At the HSE level, Pt at the In position in 3R-silver indium oxide (1 out of 7) (remark: doubtful: it includes the strain energy of another functional's geometry) shows a ΔE_sub of 3.8 eV.
According to SG4, BeOsSi (I4mm) has a C13 of 125.1 GPa, a C33 of 587.7 GPa, a C44 of 223.8 GPa, a VRH Poisson's ratio of 0.189, a longitudinal sound speed in the polycrystalline material of 6.907 km/s and a v_t (polycrystal) of 4.279 km/s.